[r2SCAN] FeMn4 (space group I4/m): magnetic moment = 1.43 μ_B/atom
[PET-MAD-S 1.6 (machine-learned potential)] AlIrTcTa (space group P42/mmc): relative energy E_rel (reference: F-43m ordering) = 37.35 meV atom⁻¹
[PET-OMat-S (machine-learned potential)] Al2Ga3N3P2 (space group Cm): K0 = 118 GPa
[r2SCAN] Hg2ZnSSe2 (space group P3m1), at 3 GPa: average volume per atom = 20.4 Å³ per atom
[HSE12s] ZnCuNiSr (space group R3m): average volume per atom = 20.5 Å³ per atom
[PBEsol] In8Co (space group P-62m), -1.5% biaxial strain in the (0001) plane: average volume per atom = 22.6 Å³ per atom
[PET-MAD-S 1.6 (machine-learned potential)] SnIn7Pt4Rh2 (space group Pm), -0.8% uniaxial strain along [100]: average volume per atom = 20.9 Å³ per atom
[HSE06] Mg3Cd2S3Se2 (space group Imm2): calculated band gap = 2.83 eV
[PBEsol] Mn2CeBaO6 (space group P4/mmm): density of states within about 0.2 eV of the Fermi energy = 0.895 states/eV per atom, spin polarisation near the Fermi level = 73.55 %, largest on-site spin moment = 3.237 μ_B
[HSE06] NiNb3W2 (space group Pmmm), on the lattice of W2Mo3Ni: density of states within about 0.2 eV of the Fermi energy = 0.713 states/eV per atom
[PBEsol] Si2GeO6 (space group C222): calculated Eg^dir = 4.649 eV
[PBEsol] Al3PtTi2 (space group Cmmm), +1.5% shear strain between [100] and [010]: calculated band gap = 0.00 eV
[PBEsol] NiPt2Co2 (space group Imm2), -0.75% biaxial strain in the (001) plane: density of states within about 0.2 eV of the Fermi energy = 1.124 states/eV per atom, spin polarisation near the Fermi level = -57.18 %, largest on-site spin moment = 1.787 μ_B, strain-induced change in total energy = 1.593 meV atom⁻¹, half-trace of the in-plane stress tensor (compression negative) = -2.679 GPa
[PBEsol] Ge2STe (space group R3m), +1.5% biaxial strain in the (0001) plane: average volume per atom = 22.7 Å³ per atom
[PBEsol] Ti2Co3NiSiGe3 (space group P1), +2% uniaxial strain along [100]: average volume per atom = 13.4 Å³ per atom
[r2SCAN+D3(BJ)] Sn2Ta2S5Se3 (space group P3m1), at 3 GPa: average volume per atom = 20.8 Å³ per atom
[vdW-DF-C09] TaMoNiAl (space group F-43m), +1.5% uniaxial strain along [001], other dimensions held: density of states within about 0.2 eV of the Fermi energy = 0.495 states/eV per atom, ⟨vF⟩ = 2.299 10⁵ m/s, strain-induced change in total energy = 3.364 meV atom⁻¹, longitudinal stress in uniaxial tension (+) or compression (−) = 4.623 GPa
[PBEsol+D3(BJ)] Cd3Zn3SeTe5 (space group P2/m), at 1.5 GPa: calculated band gap = 0.00 eV
[PBEsol] Lu5Sb3S (space group P63/mcm): density of states within about 0.4 eV of the Fermi energy = 0.567 states/eV per atom
[r2SCAN+D3(BJ)] C8H8I4 (space group P21/c), +3% uniaxial strain along [010], other dimensions held: electron band mass = 1.84 mₑ
[r2SCAN] Al8As7Sb (space group I-42m): electron band mass = 0.32 mₑ
[r2SCAN] ScIrBa2O6 (space group Fm-3m): magnetic moment = 0.20 μ_B/atom
[r2SCAN] SrSiNbVO8 (space group P3): electron band mass = 4.37 mₑ
[PBEsol] Sc2MgSiO6 (space group R-3): formation energy = -3.18 eV per atom
[r2SCAN] Pd5Ir3 (space group P4/mmm): volumetric mass density = 15.70 g/cm³, ⟨dNN⟩ = 2.727 Å, lattice parameter a = 2.745 Å, lattice constant c = 15.56 Å, mean Pd-site bond distance (CN = 12) = 2.755 Å
[HSE06] Al4NiCo2Ru (space group P4/mmm), +1.2% biaxial strain in the (100) plane: calculated band gap = 0.00 eV
[PBEsol] Pt3Ni5 (space group P4/mmm): calculated band gap = 0.00 eV
[HSE06] NiWO4 (space group P2/c), at 6 GPa: calculated band gap = 3.22 eV [experiment: NiWO4 (wolframite, P2/c) at ambient pressure: band gap = 2.97 eV]
[PBEsol+SOC] PtTaSe2Te2 (space group P-3m1): density of states within about 0.2 eV of the Fermi energy = 0.452 states/eV per atom
[r2SCAN] Ga2Pd4Mg3 (space group P-3m1), -1.2% biaxial strain in the (0001) plane (remark: doubtful): strain-induced change in total energy = 3.162 meV atom⁻¹
[PET-OMat-S (machine-learned potential)] Fe2Mn (space group C2/m), -1.5% uniaxial strain along [010]: strain-induced change in total energy = 0.877 meV atom⁻¹, longitudinal stress in uniaxial tension (+) or compression (−) = -1.365 GPa
[AM05] Sn3Cu2GeTe6 (space group C2/m): density of states within about 0.4 eV of the Fermi energy = 0.376 states/eV per atom